First-principles data

## GaAlIr2Fe2Ti2 (space group P-4m2), 1:1 superlattice
WC results
remark: doubtful: it includes the strain energy of another functional's geometry
formation enthalpy: -0.74 eV per atom

## InAgS2 (space group R3m)
MACE-MPA-0 (machine-learned potential) results
formation enthalpy: -0.35 eV per atom

## RuNiSrSi2 (space group I-4m2)
DFT-PBEsol results
formation enthalpy: -0.64 eV per atom

## VNbKCsN4 (space group F-43m), 1:1 superlattice
DFT-PBEsol results
formation enthalpy: -0.80 eV per atom

## AuCa2O3 (space group C2/m)
RPA@r2SCAN results
formation enthalpy: -2.10 eV per atom

## SrLaAu4Sn4 (space group P4/nmm), 2 + 2 superlattice
PET-MAD-S 1.6 (machine-learned potential) results
formation enthalpy: -0.60 eV per atom

## Bi2Au2CaSr (space group P3m1), 2:2 superlattice
SevenNet-0 (machine-learned potential) results
formation enthalpy: -0.72 eV per atom

## Cr2Rh (space group Fd-3m)
SCAN results
remark: doubtful: it includes the strain energy of another functional's geometry
formation enthalpy: 0.13 eV per atom